tetragonal Ca4Mg (space group I4/m, no. 87) by PBEsol -> bulk modulus K 20 GPa
monoclinic CuBS2 (space group P21, no. 4) by PET-OMat-S (machine-learned potential) -> bulk modulus K 60 GPa
Ca2MgS3 (space group Immm) by PBEsol -> bulk modulus K 66 GPa
orthorhombic Ba2TiS3Se (space group Immm, no. 71) by PBEsol -> bulk modulus K 60 GPa
tetragonal Cs2InBr5 (space group I4mm, no. 107) by PBEsol -> bulk modulus K 10 GPa
orthorhombic ZrTi2N4 (space group Cmcm, no. 63) by PBEsol -> bulk modulus K 267 GPa
ScPb2BiO6 (space group P21/c) by MACE-MPA-0 (machine-learned potential) -> bulk modulus K 120 GPa
Hf4SeSTe6 (space group P3m1) by MACE-MPA-0+D3(BJ) (machine-learned potential) -> bulk modulus K 28 GPa
Zr3TiRh4 (space group P4/mmm) by PET-OMAD-S (machine-learned potential) -> bulk modulus K 170 GPa
tetragonal CaNi4Sb2 (space group P42/mnm, no. 136) by PBEsol -> bulk modulus K 119 GPa
Ta4GaSe4S4 (space group F-43m) by PET-MAD-S 1.6 (machine-learned potential) -> bulk modulus K 67 GPa
monoclinic Li2In4Bi2Se3S (space group C2, no. 5) by PBEsol -> bulk modulus K 33 GPa
tetragonal ordered Sr0.5Ca0.5S2 (space group P4/nbm, no. 125) by r2SCAN -> bulk modulus K 57 GPa
rhombohedral ordered Mg0.5Hg0.5O (space group R-3m, no. 166) by r2SCAN -> bulk modulus K 107 GPa
trigonal KAgRuCl6 (space group P312, no. 149) by PBEsol -> bulk modulus K 16 GPa
orthorhombic CaYRhGa (space group Amm2, no. 38) by PBEsol -> bulk modulus K 64 GPa